Computed values

crystal & symmetry & case & theory & remark & configuration coordinate displacement ΔQ for the +4/+3 transition [amu^½ Å] & peak atomic displacement for the +4/+3 charge-state pair [Å] \\
\hline
GaInO$_{4}$Zn & P2/m & O-site Se (Se$_\text{O}$), ordered cations, at the O site with nearest neighbours 1 Ga + 3 In (d$_{avg}$ = 2.15 Å), spin moment 0 μB in the +4 charge state and 1 μB in the +3 charge state & DD-r2SCAN & it has rearranged away from the named sites; one charge is never the lowest (negative U); an unsure charge correction & 4.76 & 0.35 \\